First-principles data

Calculations on N on O's site next to a vacancy of O in MgO (Fm-3m) (charge +2, spin 1/2, about C2 symmetry, nucleus: Mg with 5 O at 2.03 to 2.11 Å and 1 N at 2.19 Å, 2.19 Å from the atom with the most spin, mean of 2 alike) with r2SCAN on HSE06 geometries (remark: the isotropic part lacks core polarization) yield an isotropic ²⁵Mg hyperfine coupling a of -3.18 MHz and an axial ²⁵Mg hyperfine coupling b (A∥ = a + 2b) of -1.88 MHz.